Calculated properties

formula	case	method	remark	result
amorphous InGaO_x (In/Ga = 2/1)	In atom (bonded to 6 O; 2.85 Å from the defect) at interstitial H (charge +1; as a hydroxyl; nearest metals In at 2.5 Å, Ga at 2.6 Å, In at 2.6 Å, Ga at 2.8 Å and In at 2.8 Å)	HSE06 on r2SCAN geometries	such values missed their lab check, which had only other elements; a learned potential made the glass; the sign means little, as η is near 1	¹¹⁵In nuclear quadrupole coupling constant (C_Q) -241 MHz
amorphous InZnO_x (In/Zn = 5/1)	In atom (bonded to 5 O; to 7 O without the defect; 2.49 Å from the defect) at an O vacancy with one H 3.4 Å away (charge -1; as H on metal; the missing O was bonded to 3 In and 1 Zn; the metals nearest to the vacant site are In at 1.7 Å, In at 2.0 Å, In at 2.4 Å, In at 2.5 Å and Zn at 3.7 Å)	r²SCAN	such values missed their lab check, which had only other elements; a learned potential made the glass; the structure isn't a minimum in HSE06; it may ionize in a larger cell; metals trap two of the electrons, and in HSE06 such forms are almost never as stable as charge +1	¹¹⁵In nuclear quadrupole coupling constant (C_Q) -228 MHz; η (EFG) 0.74
amorphous InZnO_x (In/Zn = 2/1)	In atom (bonded to 6 O; 3.70 Å from the defect) at an O vacancy (charge +2; the missing O was bonded to 3 In; nearest metals In at 2.3 Å, In at 2.3 Å, In at 2.4 Å, Zn at 3.1 Å and In at 3.6 Å)	HSE06 on r2SCAN geometries	such values missed their lab check, which had only other elements; a learned potential made the glass	¹¹⁵In nuclear quadrupole coupling constant (C_Q) 119 MHz
non-crystalline In–Ga–Zn oxide with [In]:[Ga]:[Zn] = 3:1:1	In atom (bonded to 5 O; 3.66 Å from the defect) at an O vacancy holding two H (charge 0; as two H on metals; the missing O was bonded to 3 In and 1 Zn; nearest metals In at 2.1 Å, In at 2.1 Å, Zn at 2.3 Å, In at 2.5 Å and Zn at 2.9 Å)	HSE06 on r2SCAN geometries	such values missed their lab check, which had only other elements; a learned potential made the glass	¹¹⁵In nuclear quadrupole coupling constant (C_Q) 211 MHz